Calculated properties

Within r2SCAN+rVV10 with HSE06 band edges, the tetragonal BaSrTi<sub>2</sub>O<sub>6</sub>(110) [perovskite (100)]/trigonal BaMg<sub>2</sub>Sb<sub>2</sub>(0001) interface is found to have a VBM of BaSrTi<sub>2</sub>O<sub>6</sub> relative to BaMg<sub>2</sub>Sb<sub>2</sub> of -3.30 eV and a CBM of BaSrTi<sub>2</sub>O<sub>6</sub> relative to BaMg<sub>2</sub>Sb<sub>2</sub> of -1.16 eV.
rhombohedral SmSI(0001) with an orthorhombic Ba<sub>3</sub>P<sub>4</sub>(010) overlayer was studied in r2SCAN+rVV10, where its work of interfacial separation equals 0.26 J/m^2, its minimum atom–atom distance between film and substrate equals 3.60 angstrom and its potential step due to the interface dipole equals -0.88 eV.
Within r2SCAN+rVV10, Pm-3m TmTl(110) on Amm2 La4O4Se3(110) (remark: this method failed a lab check: work of separation) is found to have a work of interfacial separation of 2.22 J/m^2.
Within r2SCAN+rVV10, orthorhombic MoO<sub>3</sub>(100) with a fcc Au(110) overlayer (remark: this method failed a lab check: work of separation) is found to have a work of interfacial separation of 0.53 J/m^2.
the In<sub>0.0625</sub>Al<sub>0.6875</sub>Ga<sub>0.25</sub>N–GaN heterointerface on GaN(0001) was studied in HSE06+SOC (remark: this method failed a lab check: barrier for holes), where its VBM of In<sub>0.0625</sub>Al<sub>0.6875</sub>Ga<sub>0.25</sub>N relative to GaN equals -0.394 eV.
cubic PbS(110) with a trigonal HfTe<sub>2</sub>(0001) overlayer was studied in r2SCAN+rVV10 (remark: this method failed a lab check: work of separation), where its work of interfacial separation equals 0.32 J/m^2.
the NiAl(110)–B-terminated Mo<sub>2</sub>B(001) interface was studied in r2SCAN+rVV10, where its work of separation (WoS) equals 3.69 J/m^2, its min(W<sub>sep</sub>, 2γ_metal) equals 3.69 J/m^2, its contact angle θ equals 32 deg and its equilibrium interfacial distance d<sub>0</sub> equals 1.57 angstrom.
the Ni(001)–Ti-terminated CaTiO<sub>3</sub>(010) interface was studied in r2SCAN+rVV10 with HSE06 band edges, where its φ<sub>Bn</sub> equals 0.52 eV.
the cubic CdTe(110)/rhombohedral KPrO<sub>2</sub>(0001) interface was studied in r2SCAN+rVV10 with HSE06 band edges (remark: 4f levels left out), where its VBM of CdTe relative to KPrO<sub>2</sub> equals -0.59 eV and its CBM of CdTe relative to KPrO<sub>2</sub> equals -4.32 eV.
the tetragonal Rb<sub>2</sub>HgO<sub>2</sub>(001)/cubic ScNiBi(100) interface was studied in r2SCAN+rVV10 with HSE06 band edges, where its VBM of Rb<sub>2</sub>HgO<sub>2</sub> relative to ScNiBi equals -1.79 eV and its CBM of Rb<sub>2</sub>HgO<sub>2</sub> relative to ScNiBi equals 1.40 eV.
hexagonal Ti(10-10) with a zircon-type ZrSiO<sub>4</sub>(110) overlayer was studied in r2SCAN+rVV10 (remark: this method missed its lab check), where its static relative permittivity of the film normal to the interface equals 12.5.
Ag(111) on ZrO2(210) (polar orthorhombic hafnia structure) was studied in r2SCAN+rVV10 with HSE06 band edges, where its φ<sub>Bn</sub> equals 2.15 eV.